## Ga₂Al₂NP₃ [Cm, monoclinic], under biaxial strain of -1% in the (100) plane
DFT (r2SCAN) results
hole mass (harmonic mean over directions): 0.294 m_e
energy relative to the unstrained cell: 2.733 meV/atom
mean in-plane stress, positive in tension: -2.546 GPa

## Cu6SnMoS8 [F-43m], +3.6% shear strain between [110] and [001]
DFT (PBEsol) results
hole mass (harmonic mean over directions): 0.419 m_e
energy relative to the unstrained cell: 2.438 meV/atom
shear stress: 1.130 GPa

## C₂₀H₂₈Br₂O₄ [P2₁/c, monoclinic], at p = 4 GPa
rVV10 results
hole mass (harmonic mean over directions): 3.273 m_e

## LaAlP₂O₆ [R3̄m, rhombohedral]
r2SCAN+D4 results
remark: doubtful
hole mass (harmonic mean over directions): 1.982 m_e

## monoclinic benzene (C₆H₆), under biaxial strain of -3% in the (001) plane
PBEsol+D3(BJ) results
remark: doubtful
hole mass (harmonic mean over directions): 2.380 m_e

## RbNa2Bi [Pmmn]
DFT (r2SCAN) results
remark: doubtful: the gap is so narrow that the bands may be inverted
hole mass (harmonic mean over directions): 0.165 m_e

## Cd₅ZnSSe₅ [P3m1, trigonal], under biaxial strain of -2% in the (0001) plane
GLLB-SC results
hole mass (harmonic mean over directions): 0.304 m_e

## tetragonal barium molybdate, ε_[100] = +3%, uniaxial
DFT (PBEsol) results
hole mass (harmonic mean over directions): 2.901 m_e
energy relative to the unstrained cell: 2.186 meV/atom
uniaxial stress, positive in tension: 1.548 GPa